Computed values

Within ωB97M-V//ωB97X-D3(BJ), the gas-phase dissociation SiH2(nBu)⁻ → SiH(nBu) + H⁻ (remark: not checked against measurements) is found to have a dissociation energy at 0 K of 3.27 eV. An O atom (bonded to 1 Ga and 2 Zn; 2.70 Å from the defect) at interstitial H (charge -1; as H on metal; nearest metals Zn at 1.7 Å, Zn at 1.7 Å, In at 2.8 Å, Ga at 3.0 Å and Zn at 3.4 Å) in amorphous In-Ga-Zn oxide (In:Ga:Zn = 1:1:4) was studied in LAK on r2SCAN geometries (remark: such values missed their lab check; a learned potential made the glass; usually not the lowest form at this charge), where its quadrupole coupling C_Q of ¹⁷O equals 4.39 MHz. Within PBE0-D3(BJ)/SMD//B3LYP-D4, the aqueous cleavage of the Ge-O bond of GeF3-OSiH3 (a cluster model of SiGe's oxide) by water (3 further explicit waters, in pure water, associative path) (remark: this method missed its lab check) is found to have a Gibbs energy of the fourth transition state relative to the separated reactants (Ge-O breaks, 25 °C) of 3.5 kJ/mol and a Gibbs energy of the product complex relative to the separated reactants (25 °C) of -25.0 kJ/mol. Within r2SCAN+rVV10//rev-vdW-DF2, CH3I adsorbed on Ru(0001) (remark: the same calculation in rev-vdW-DF2 missed its lab check on binding energies) is found to have a harmonic free energy of adsorption at 10 Pa (200 °C) of -0.37 eV, a harmonic free energy of adsorption at 10 Pa (300 °C) of -0.15 eV and a harmonic free energy of adsorption at 10 Pa (400 °C) of 0.07 eV.